DFT results

| Formula | Space group | Theory | Remark | Result |
|---|---|---|---|---|
| ordered Ga0.2Al0.8P | Imm2 | r2SCAN + SOC | - | valence split off energy 0.063 eV; valence spin splitting 0.00 meV; conduction spin splitting 0.00 meV |
| LaCu2Zn3 | P6/mmm | DFT (r2SCAN) | metallic, and in good metals electrons carry most of the heat | electronic thermal conductivity by Wiedemann Franz at 300 K 39 W/(m K); bulk over shear modulus 2.13; longitudinal sound speed 4.46 km/s; transverse sound speed 2.40 km/s; mean sound speed 2.68 km/s; Debye temperature 311 K; minimum lattice thermal conductivity 0.78 W/(m K) |
| CaLaCu4 | Immm | DFT (r2SCAN) | - | colour CIELAB (L*) 78; colour CIELAB (a*) 10; colour CIELAB (b*) 5; colour CIELAB (C*) 11 |
| Ba2AgN | R3m | hybrid DFT (HSE06) | - | computed least direct gap 1.03 eV; computed band gap with spin-orbit coupling 0.75 eV |
| Ti3CoIr2Ga2Al | Amm2 | DFT (r2SCAN) | - | elastic constant (C44) 78.9 GPa; elastic constant (C55) 93.7 GPa; elastic constant (C66) 90.7 GPa |
| Nb3Mn8Ir | P3m1 | DFT (r2SCAN) | - | states at Fermi level with spin-orbit coupling 0.71 per eV per atom; cohesive energy with spin-orbit coupling 4.37 eV/atom |
| C18H14FNO3S | P-1 | r2SCAN+rVV10 shifted to the HSE06 gap | - | refractive index at 589 nm (at 52° from c) 1.72; refractive index at 589 nm (at 39° from b) 1.80; refractive index at 589 nm (at 39° from c) 1.90 |
| NiV(PO4)2 | P21/m | hybrid DFT (HSE06) | - | computed band gap 2.94 eV |
| VO(SO4)·6H2O | P-1 | r2SCAN+U+rVV10 | - | electrons per atom (filled shells, O 2p) 4.9; band centre from the valence band top (filled shells, O 2p) -4.36 eV |
| Na8PbO6 | R-3 | DFT (r2SCAN) | - | electron density of states mass 0.38 m_e; effective density of conduction states at 300 K 5.9e+18 per cm³; distance to the next conduction band 3.49 eV; hole mass 11 m_e; hole density of states mass 22 m_e; effective density of valence states at 300 K 2.6e+21 per cm³ |
| Cr3O8 | C2/m | r2SCAN+U+rVV10 | - | gap slope with pressure -14.3 meV/GPa; computed gap slope with log volume 0.37 eV; computed least direct gap slope with log volume 0.24 eV; log moment slope with log volume 0.02; hydrostatic bulk modulus 25.7 GPa |
| Ag3NbO4 | C2/c | DFT (r2SCAN) | - | bulk modulus 59 GPa |